First-principles data

## monoclinic ordered Sc$_{0.75}$Al$_{0.25}$N (Pm), ε$_{biax}$ = -2% in the (010) plane
PBE results
longest distance from Sc to its first shell of neighbours: 2.254 Å
strain normal to the (010) plane: 2.431 %

## orthorhombic KScSn$_2$O$_6$ (Amm2)
r2SCAN results
longest distance from Sc to its first shell of neighbours: 2.234 Å

## orthorhombic Sc$_3$V$_3$Bi$_2$ (Amm2), P = 1 GPa
PBE results
remark: doubtful
longest distance from Sc to its first shell of neighbours: 3.223 Å
change in volume: -1.287 %

## wolframite-type ScTaO$_4$, -1% [100] uniaxial strain
PBE results
longest distance from Sc to its first shell of neighbours: 2.187 Å
mean transverse strain: 0.386 %

## thortveitite (Sc2Si2O7) (C2/m), -2% biaxial strain in the (001) plane
PBEsol results
longest distance from Sc to its first shell of neighbours: 2.146 Å
strain normal to the (001) plane: 2.060 %

## orthorhombic ScAlNb$_2$O$_8$ (C222), ε$_{biax}$ = +3.6% in the (010) plane
r2SCAN results
longest distance from Sc to its first shell of neighbours: 2.137 Å
strain normal to the (010) plane: -4.068 %

## orthorhombic YSc$_4$N$_5$ (Immm), ε$_{biax}$ = +1.6% in the (001) plane
r2SCAN results
longest distance from Sc to its first shell of neighbours: 2.341 Å
strain normal to the (001) plane: -0.694 %

## orthorhombic ScNbN$_2$O (Cmmm)
PBE results
longest distance from Sc to its first shell of neighbours: 1.873 Å

## Sc4InN5 (Immm), +1.6% biaxial strain in the (010) plane
PBE results
longest distance from Sc to its first shell of neighbours: 2.327 Å
strain normal to the (010) plane: -1.029 %

## orthorhombic ordered Sc$_{0.5}$In$_{0.25}$Al$_{0.25}$N (Pmmm), P = 20 GPa
PBEsol results
longest distance from Sc to its first shell of neighbours: 2.178 Å
change in volume: -7.748 %

## monoclinic Sc$_4$Ir$_7$Co (C2/m), +0.8% [001] uniaxial strain
PBEsol results
longest distance from Sc to its first shell of neighbours: 3.183 Å
mean transverse strain: -0.225 %

## orthorhombic Sc$_2$ZrAs$_2$Se$_2$ (Pmmm), ε$_{biax}$ = +1% in the (001) plane
LDA results
longest distance from Sc to its first shell of neighbours: 2.673 Å
strain normal to the (001) plane: -0.258 %

## ScCu4In3O8 (C2/m), +1.6% biaxial strain in the (001) plane
PBE results
longest distance from Sc to its first shell of neighbours: 2.168 Å
strain normal to the (001) plane: -1.704 %

## monoclinic Sc$_5$In$_2$N$_7$ (C2/m), ε$_{biax}$ = -1.6% in the (010) plane
PBEsol results
longest distance from Sc to its first shell of neighbours: 2.259 Å
strain normal to the (010) plane: 0.876 %

## monoclinic ordered Sc$_{0.5}$Al$_{0.5}$N (C2/m), ε$_{biax}$ = +2% in the (001) plane
PBEsol results
longest distance from Sc to its first shell of neighbours: 2.238 Å
strain normal to the (001) plane: -1.221 %

## ScTaGe4 (F222), -0.8% uniaxial strain along [100]
PBE results
longest distance from Sc to its first shell of neighbours: 3.000 Å
mean transverse strain: 0.142 %

## monoclinic ScNbS$_4$ (P2/m), ε$_{biax}$ = +0.75% in the (100) plane
PBE+D3(BJ) results
longest distance from Sc to its first shell of neighbours: 2.569 Å
strain normal to the (100) plane: -0.292 %

## YScSi2O7 (C2), -1% uniaxial strain along [100]
PBEsol results
longest distance from Sc to its first shell of neighbours: 2.143 Å
mean transverse strain: 0.367 %

## Y2ScAlN4 (P2/m), at 6 GPa
r2SCAN results
longest distance from Sc to its first shell of neighbours: 2.258 Å
change in volume: -2.934 %

## monoclinic InSc$_2$BN$_4$ (Cm), ε$_{biax}$ = -0.75% in the (010) plane
PBEsol results
longest distance from Sc to its first shell of neighbours: 2.296 Å
strain normal to the (010) plane: 1.034 %

## orthorhombic La$_2$ScAl$_3$O$_9$ (Cmmm), P = 2 GPa
PBE results
longest distance from Sc to its first shell of neighbours: 2.659 Å
change in volume: -1.003 %

## orthorhombic LaScO$_3$, ε$_{biax}$ = -2% in the (001) plane
PBEsol results
longest distance from Sc to its first shell of neighbours: 2.092 Å
strain normal to the (001) plane: 1.680 %